Crystal  Symmetry  System  Functional  Remark  Result
bare Cu(111)  -  MoO2Cl2 adsorbed on a full inhibitor layer of acetylacetone (enol) (bound by Hacac → C5H7O2* + ½ H2; 2.7 per nm²), less one molecule per cell,, 1.48 nm² cell  rev-vdW-DF2//r2SCAN+rVV10  not checked against measurements  molecular E_ads, negative for exothermic adsorption -1.35 eV
gas-phase ion-pair process e⁻ + AlF(NH2) → AlF⁺ + NH2⁻ + e⁻  -  -  CCSD(T)//ωB97X-D3(BJ)  not checked against measurements  thermochemical threshold at 0 K 11.27 eV
short-circuited Cu(111)/HfO2(111)/Cu(111) capacitor with the film in the ferroelectric Pca2_1 phase  -  thickness 6 cation planes, fcc-Cu strained in plane to the ferroelectric, atomically sharp interfaces, monodomain, polarization with respect to the cubic fluorite phase  LDA on r2SCAN+rVV10 geometries  not checked against measurements; the electrode is strained by up to 6.2%; an electrode reconstructed  through-thickness electric field in the film (positive along P, negative against it) -1.1 MV/cm
reaction of Sn(OH)3(OIn(OH)2(H2O)) with H2O2 in water to yield In(OH)2(OOH)(H2O) and Sn(OH)4  -  1 M in pure H2O, no dissociation, no explicit solvent waters  DLPNO-CCSD(T)/CBS//B3LYP-D4 plus ωB97M-V/SMD solvation  checked against only a few measurements  Gibbs free energy of reaction at 25 °C 16.4 kJ/mol
O-precovered Ru(0001) (0.25 ML, hcp sites, 2×2)  -  surface O atom (bonded to 2 Ru, and to C of the adsorbate; 0.6 Å above the adsorbate-free surface's top heavy atom) beside intact adsorbed benzaldehyde, adsorption density 0.99 nm⁻²  PBEsol ΔSCF on r2SCAN+rVV10 geometries  its lab check passed, but had no case like this; a bond of the surface opens  O 1s core-level binding energy relative to E_F (calibrated against one experimental peak) 530.75 eV
diamond cubic Si  -  Al–Cr complex (Al_Si–Cr_i), charge 0, spin 5/2, about C3v symmetry, nucleus: Cr with 9 Si at 2.50 to 2.77 Å and 1 Al at 2.51 Å, part of the defect and with the most spin  PBEsol on HSE06 geometries  -  integrated spin magnetization in the atom's Voronoi volume 3.254 electrons
interstitial N at a high-Σ asymmetric grain boundary in bcc Mo (Σ75, (3 -4 0)/(2 -11 10), 52.2°)  -  MLIP stability rank 18/147 (rank 1 most stable), solute coverage 0.67 atoms/nm²  LAK + Landauer transport  the same calculation in r2SCAN missed its lab check on pure metals' clean boundaries  additional specific resistance due to the solute 0.037 fΩ m²; AR 1.04 fΩ m²; mean electron reflectance with the (3 -4 0) grain as the incident side 54.4 %; mean electron reflectance with the (2 -11 10) grain as the incident side 53.7 %; Landauer–Büttiker conductance per unit area 0.5221 ×10¹⁵ S/m²
amorphous HfO2 surface bearing 6.7 OH groups per nm²  -  reaction [C2H3O2]* + HfCp2Me2 → Me* + [C2H3O2]Hf(C5H5)2Me* (HfCp2Me2 = bis(cyclopentadienyl)dimethylhafnium) at a full inhibitor layer of acetic acid (bound by AcOH + OH* → C2H3O2* + H2O; 6.7 per nm²), less one molecule per cell,, 1.19 nm² supercell  HSE06-D3(BJ)//r2SCAN+rVV10  not checked against measurements; one patch of a glass that a learned potential made  reaction energy with the products still adsorbed, referenced to the separated reactants 0.54 eV
Ni  Fm-3m  foreign Au atom on the (111) crystal face, top-layer Au_Ni substitution at the foot of the A step, unreconstructed (557) vicinal with 12.0 Å wide terraces, 1 Au per 7.3 Å of step  PBEsol  -  magnetic moment on the Au atom 0.0 μ_B
second transition state of F⁻ attack on the Y2O3 model cluster Y(OH)2(H2O)-OY(OH)2(H2O) in aqueous solution (Y–O cleavage pathway)  -  3 further explicit waters, etchant at 1 mol/L, a path on which the metal first binds the new group; at this point: Y-O breaks  B3LYP-D4/C-PCM  -  Y–O_LG distance (LG: leaving group) 3.160 Å; imag. freq. (abs. value) 72 cm⁻¹
Al + Y system (two neutral atoms in free space)  -  lowest electronic state found, relative to the separated-atom limit  scalar-relativistic CCSD(T)  not checked against measurements; less sure, as one determinant describes the pair poorly  V(r = 2.4 Å) -0.627 eV
N_O + F near the interface of amorphous Al2O3 on amorphous InGaZnO4  -  2.5 Å into the a-InGaZnO4 from interface 1  r2SCAN  one site in one model; the glass itself may hold the carrier; includes a wider rearrangement of the stack; an unsure charge correction; the same calculation in HSE06 missed its lab check  ε(+1/-2) − E_VBM, a-InGaZnO4 0.99 eV
Ru/1H-MoSe2 monolayer with one upper-face Se monovacancy (one Ru atom, no substrate)  -  adsorbed from above  r2SCAN+rVV10  -  Bader charge on the Ru atom 0.01 e; atomic moment of ruthenium by Hirshfeld analysis 1.85 μ_B; total magnetization 2 μ_B; nearest-neighbor Ru–Mo distance 2.61 Å
amorphous In-Zn oxide (In:Zn = 1:3)  -  O atom (bonded to 1 In and 3 Zn; 2.15 Å from the defect) at an O vacancy holding two H (charge +2; as one H on metal and a hydroxyl; the missing O was bonded to 3 In and 1 Zn; nearest metals Zn at 2.1 Å, In at 2.1 Å, In at 2.2 Å, In at 2.7 Å and Zn at 2.8 Å)  r2SCAN  not checked against measurements; a learned potential made the glass; without the cell's charged background, about 0.2 eV higher per unit of positive charge; with the core hole its sign may differ  O 1s BE shift (initial state only) vs. mean O BE of the defect-free film 0.03 eV; initial-state oxygen 1s core-electron binding energy minus that of the same atom without the defect -0.01 eV
a free-standing (-201) film of 6 cation layers cut from β (C2/m) Ga2O3  -  indexed on a 12.2 × 3.0 × 5.8 Å cell, in-plane lattice relaxed, with areas as cut, bare  one-shot HSE06 on r2SCAN+rVV10 orbitals and geometries  this method missed its lab check; the k-mesh can miss a band edge  ionisation energy from the bulk band edge (mean of both faces) 9.14 eV
a-InGaZnO (In:Ga:Zn = 4:2:3)  -  Zn atom (bonded to 4 O; 3.13 Å from the defect) at an O vacancy (charge +2; the missing O was bonded to 2 In, 1 Ga and 1 Zn; nearest metals Zn at 2.0 Å, In at 2.2 Å, Ga at 2.3 Å, In at 2.6 Å and Zn at 3.1 Å)  r2SCAN  not checked against measurements; a learned potential made the glass; without the cell's charged background, about 0.2 eV higher per unit of positive charge; with the core hole its sign may differ  Zn 1s BE shift (initial state only) vs. mean Zn BE of the defect-free film -0.01 eV; initial-state zinc 1s core-electron binding energy minus that of the same atom without the defect -0.10 eV
the gas-phase ion-pair formation e⁻ + GeH3(vinyl) → GeH3⁻ + C2H3⁺ + e⁻  -  -  B2GP-PLYP-D3(BJ)//ωB97X-D3(BJ)  not checked against measurements  thermochemical threshold at 0 K 10.72 eV
Ta→Al substitution (Ta in place of Al) at the Σ3 (112)[1-10] symmetric tilt GB in CsCl-structure RuAl  -  1 solute atom per 0.87 nm²  PBEsol  not checked against measurements  minimum segregation energy over all sites, relative to a substitutional site in bulk RuAl (negative if bound) -0.20 eV
gas-phase reaction CrCp(CO)2(NO) → Cr(CO)2(NO) + Cp  -  -  PBE0-D3(BJ)  not checked against measurements; the functionals disagree widely  bond dissociation enthalpy at 298 K 418.1 kJ/mol; ΔrS(298 K, 1 bar) 246 J/(mol K)
a-InGaZnO (In:Ga:Zn = 3:1:1)  -  O atom (bonded to 3 In and 1 Zn; 2.82 Å from the defect) at an O vacancy holding two H (charge 0; as two H on metals; the missing O was bonded to 3 In; nearest metals In at 2.0 Å, In at 2.2 Å, In at 2.5 Å, Zn at 2.6 Å and In at 3.6 Å)  r2SCAN  such values missed their lab check; a learned potential made the glass  nuclear quadrupole coupling constant C_Q of ¹⁷O 2.41 MHz; asymmetry η_Q of the quadrupole coupling tensor 0.25
α-cristobalite SiO2(101) with 4.9 single silanols per nm²  -  reaction O-Mo(NMe2)3* + H2O → O-Mo(NMe2)2(OH)* + HNMe2 (co-reactant's ligand exchange; following O-H* + Mo(NMe2)4 → O-Mo(NMe2)3* + HNMe2; the grafted Mo is bonded to one O of the surface), 1.63 nm² cell  r2SCAN+rVV10  this method missed its lab check on barriers; a lower path may exist  transition-state energy relative to the adsorbed state 0.21 eV; apparent barrier referenced to separated reactants -0.46 eV
clean Ru(0001) compared with amorphous HfO2 with an OH density of 6.7 nm⁻²  -  initial uptake of tetrakis(dimethylamido)hafnium after the inhibitor (dimethylamino)trimethylsilane (100 Pa; a layer with a one-molecule gap in each cell wherever it stays), precursor pressure of 10 Pa  transition-state theory on optB88-vdW//r2SCAN+rVV10 (no better than guessing on published processes)  r2SCAN+rVV10 missed its lab check on sticking probabilities; first steps on ideal surfaces, not a film's selectivity; one patch of a glass that a learned potential made; this approach missed its lab check on selectivity; uptake on HfO2 is rough; uptake on Ru(0001) may be too high  log10 of the ratio of the uptake rate on Ru(0001) to that on HfO2 at 150 °C 0.0; log10 of the ratio of the uptake rate on Ru(0001) to that on HfO2 at 250 °C 0.1
amorphous In-Ga-Zn oxide (In:Ga:Zn = 1:3:6)  -  O atom (bonded to 1 Ga and 3 Zn at 1.91 to 2.07 Å), defect-free, quenched sample 2  LAK on r2SCAN geometries  such values missed their lab check; a learned potential made the glass  nuclear quadrupole coupling constant C_Q of ¹⁷O -2.42 MHz
gaseous MnCl(CO)2⁺  -  cation of: dicarbonylchloromanganese  ωB97M-V//ωB97X-D3(BJ)  -  spin degeneracy of the electronic ground state 6